We ran HSE06-D3(BJ)//r2SCAN+rVV10 on the reaction O-Sn(NMe2)3* + O3 → O-Sn(NMe2)2(NMeCH2-OOOH)* (oxidant's insertion; following O-H* + Sn(NMe2)4 → O-Sn(NMe2)3* + HNMe2; the grafted Sn is bonded to one O and one OH of the surface) on hydroxylated rutile SnO₂(110) (4.7 terminal OH nm⁻², 4.7 bridging OH nm⁻²) (surface cell area 1.29 nm²) (remark: not checked against measurements; sensitive to the slab's thickness; the starting surface has a lower form) and found that its energy of the product relative to the separated reactants is -2.73 eV.
We ran HSE06 on r2SCAN geometries on an In atom (neighbours O at 2.08, 2.08, 2.10, 2.18 and 2.34 Å; nearest metal Zn at 3.13 Å; 4.15 Å from the defect) at an O vacancy holding one H (charge 0; as H on metal; the missing O was bonded to 2 In and 2 Zn; nearest metals Zn at 1.8 Å, In at 2.1 Å, Zn at 2.5 Å, In at 2.5 Å and Zn at 3.7 Å) in amorphous InGaZnO_x (In/Ga/Zn molar ratio 3/1/1) (remark: a learned potential made the glass; it may ionize in a larger cell; this form is never the stable one in HSE06) and found that its site-projected s spin magnetisation (PAW sphere) is 0.004 electrons, its spin-up minus spin-down p occupancy of the atom's PAW sphere is 0.001 electrons and its d spin density integrated over the atom's PAW sphere is 0.000 electrons.